HfZrAu2 [P4mm, No. 99] by DFT (PBEsol) → formation energy -0.58 eV/atom
LaCdSi [P63/mmc, No. 194] by DFT (PBEsol) → formation energy -0.52 eV/atom
CuIn4AlTe8 [P-42m, No. 111] by r²SCAN+rVV10+SOC → formation energy -0.41 eV/atom
Ba3CuAg2O6 [C2/m] by HSE06 hybrid DFT → formation energy -1.44 eV/atom
Ti2PtPd3 [Pmm2, No. 25] by DFT (PBEsol) → formation energy -0.72 eV/atom
W3VSi4 [Pmmm] by r²SCAN+D3(BJ) → formation energy 0.05 eV/atom
SnVGe2 [Pmc21, No. 26] by r2SCAN meta-GGA → formation energy 0.33 eV/atom
RuCu2Ag [F-43m, No. 216] by PET-OMat-S (machine-learned potential) → formation energy 0.50 eV/atom
NbCu2Al [P63/mmc] by r2SCAN meta-GGA → formation energy -0.12 eV/atom
Y4Se3S3 [Pmc21, No. 26] by DFT (PBEsol) → formation energy -2.03 eV/atom
W5Ru3 [Cmmm] by SCAN+rVV10 → formation energy 0.08 eV/atom
B19 MoRh [Pmma, No. 51] by HSE06 hybrid DFT (remark: doubtful: it includes the strain energy of another functional's geometry) → formation energy -0.23 eV/atom
Hf4PdCu [P4/mmm, No. 123] by r2SCAN meta-GGA → formation energy -0.33 eV/atom
Ni5PtB6 [Cm, No. 8] by DFT-LDA (remark: doubtful: it includes the strain energy of another functional's geometry) → formation energy -0.12 eV/atom
RuRhCdSn [F-43m] by PET-OMat-S (machine-learned potential) → formation energy -0.11 eV/atom
Ti2TaCu [P4/mmm, No. 123] by HSE06 hybrid DFT (remark: doubtful: it includes the strain energy of another functional's geometry) → formation energy 0.07 eV/atom
ErCoCu [Imma] by DFT (PBEsol) → formation energy -0.19 eV/atom
Nb3Ru [Immm, No. 71] by SCAN+rVV10 → formation energy -0.26 eV/atom
Ti3VC4 [Pm-3m, No. 221] by HSE06 hybrid DFT (remark: doubtful: it includes the strain energy of another functional's geometry) → formation energy -0.90 eV/atom
W2IrCu [Cmmm, No. 65] by PET-MAD-S 1.6 (machine-learned potential) → formation energy 0.11 eV/atom
Rh3Al [P4/mbm, No. 127] by WC (remark: doubtful: it includes the strain energy of another functional's geometry) → formation energy -0.46 eV/atom
MnFePtAl [F-43m] by r²SCAN+rVV10 → formation energy -0.48 eV/atom
Y3PtAl3Si2 [P-62m, No. 189] by r²SCAN+rVV10 → formation energy -0.96 eV/atom
AgCuSb [F-43m, No. 216] by HSE06 hybrid DFT → formation energy 0.01 eV/atom